DFT results

Formula  Space group  Functional  Remark  B0 [GPa]  experiment
SnSi3O8  P2, no. 3  rigid-ion Morse (force field)  doubtful: it relaxed to a cell whose proportions differ from the given one's by over 8%  157  -
Si3Ge5  P-43m  DFT-r2SCAN  -  82  -
Ta2WMo2  C2/m, no. 12  PET-MAD-S 1.6 (machine-learned potential)  -  184  -
W2GeSi3  Amm2, no. 38  PET-OMAD-S (machine-learned potential)  -  208  -
Sc2In3AlN6  P2/m, no. 10  PET-OMat-S+D3(BJ) (machine-learned potential)  -  184  -
Y2Sc3InN6  Cm, no. 8  PET-OMAD-S (machine-learned potential)  -  177  -
WSn3S8  R-3m, no. 166  DFT-PBE  -  34  -
Co3Fe  Pm-3m, no. 221  PET-OMat-S (machine-learned potential)  -  183  -
CsRbTeBr6  F-43m  DFT-PBEsol  -  13  -
GeSiO4  P2_1, no. 4  DFT-PBEsol  -  16  -
In2Ga3AlSb2As4  Cm, no. 8  MACE-MPA-0+D3(BJ) (machine-learned potential)  -  59  -
In2PSb  P3m1  DFT-PBEsol  -  51  -
TaNbC2  P4/mmm, no. 123  PET-OMat-S (machine-learned potential)  -  300  -
In2GaAlSb2As2  Cm, no. 8  PET-OMAD-S (machine-learned potential)  -  51  -
InGaSeTe  R3m, no. 160  DFT (LDA)  -  29  -
MgCdSi2As4  I-4, no. 82  SevenNet-0 (machine-learned potential)  -  59  -
beta-Y2Si2O7  -  DFT-PBE  -  138  Y2Si2O7 (γ, P21/c): bulk modulus 112 GPa (ceramic)
GeCSn14  F-43m  PET-MAD-S 1.6 (machine-learned potential)  -  44  -
Tl3Al3P3Sb2As  P31m, no. 157  PET-OMat-S+D3(BJ) (machine-learned potential)  -  54  -
Si2GeC  P-4m2, no. 115  DFT-PBE  -  113  -
Cs2CdHgF6  Fm-3m, no. 225  DFT-PBE  -  51  -
Na7LiSe4  P-43m, no. 215  DFT-PBE  -  25  -
InGa7Se8  Pm, no. 6  PET-MAD-S 1.6+D3(BJ) (machine-learned potential)  -  32  -
InGaAl4N6  Cm, no. 8  PET-OMAD-S+D3(BJ) (machine-learned potential)  -  188  -